{"formula": "CeIn₃", "sg": "Pm3̄m, cubic", "xc": "BLYP", "enthalpy of formation [eV per atom]": -0.37, "experiment": "formation enthalpy -47.88 kcal/mol, or -0.5191 eV/atom (AuCu3 type, 298 K, DTA)"}
{"formula": "AlSb", "sg": "F-43m", "xc": "PBE0", "enthalpy of formation [eV per atom]": -0.31, "experiment": "formation enthalpy -50.4 kJ/mol, or -0.261 eV/atom (298 K)"}
{"formula": "B₆P (boron subphosphide)", "sg": "R3̄m, rhombohedral", "xc": "PBE0", "enthalpy of formation [eV per atom]": -0.33, "experiment": "formation enthalpy -129.7 kJ/mol (298 K, from white phosphorus; uncertainty up to 25 kcal/mol; assumed Debye temperature used, vapour equilibrium)"}
{"formula": "H₄B₂O₄ (hypodiboric acid)", "sg": "P2₁/c, monoclinic", "xc": "PBE0", "enthalpy of formation [eV per atom]": -1.42, "experiment": "H4B2O4 (phase not stated): formation enthalpy -1410 kJ/mol, or -1.461 eV/atom (single crystal, 298.15 K, solution reaction calorimetry)"}
{"formula": "terbium iron garnet (TbIG)", "xc": "BLYP", "enthalpy of formation [eV per atom]": -2.31}
{"formula": "LaB₆ (lanthanum hexaboride)", "sg": "Pm3̄m, cubic", "xc": "r2SCAN+D3", "enthalpy of formation [eV per atom]": -0.64, "experiment": "formation enthalpy -400 kJ/mol, or -0.592 eV/atom (cubic hexaboride)"}
{"formula": "CdI2-type manganese diiodide", "xc": "r2SCAN", "enthalpy of formation [eV per atom]": -0.83, "experiment": "formation enthalpy -58 kcal/mol (298 K)"}
{"formula": "LaPdBi", "sg": "F4̄3m, cubic", "xc": "PBE+D3", "enthalpy of formation [eV per atom]": -0.97}